Compound & System & Method & net Bader charge of the reacting Mo atom at the TS [e] & net Bader charge of the reacting C atom at the TS [e] & net Bader charge of the reacting H atom at the TS [e] \\
\hline
bare Mo(110) & reaction Hf(NMe2)4 → C8H23HfN4* + H* (by C-H scission; Hf(NMe2)4 = tetrakis(dimethylamido)hafnium) at a full inhibitor layer of aniline (bound by aniline → C6H6N* + ½ H2; 2.6 per nm²), 1.54 nm² cell & r2SCAN+rVV10 & 0.17 & 0.60 & -0.36 \\